- fcc elemental ruthenium, substitutional Co impurity, 1 in 27: DFT (PBE) lattice constant a 3.800 Å, average nearest-neighbor distance at the 12-coordinate dopant site 2.676 Å, change in average atomic volume -0.798 %
- PdSeS (No. 19), (010) slab, 8.7 Å film: DFT (PBEsol) electron affinity χ 4.7 eV
- Cd2Hg3SeTe4 (No. 44): DFT (PBE) (remark: without LO-TO splitting) ω_max(Γ) 155 cm⁻¹
- ordered GeS0.5Te0.5 (No. 8), neutral S antisite on the Ge site (next to 2 S and 1 Te), 36-atom cell: DFT (PBE) average outward movement of the atoms coordinating the defect site 0.333 Å, largest host-atom relaxation distance 0.569 Å